1. amorphous HfO2 with 6.7 OH per nm², then modified (OH replaced by Cl: 5.0 per nm²), recoil ejection of Cl from the surface, kick along the outward normal to the Cl atom, which has 3 Cl-Hf bonds to the surface and lies 2.01 Å below the highest atom, 1.19 nm² cell at 0 K: r2SCAN (remark: not checked against measurements; a learned potential made the glass) energy to remove a neutral Cl atom to infinity without relaxation 5.64 eV
2. initially bare Si(100), with buckled dimers (p(2×2)), then modified (added HBr: 6.8 per nm²), recoil ejection of H from the surface, kick along the outward normal to the H atom, which has 1 H-Si bond to the surface and lies 1.61 Å below the highest atom, 1.18 nm² cell at 0 K: r2SCAN+rVV10 on r2SCAN geometries (remark: the same calculation in r2SCAN missed its lab check on differences between elements' cohesive energies) energy to remove a neutral H atom to infinity without relaxation 3.65 eV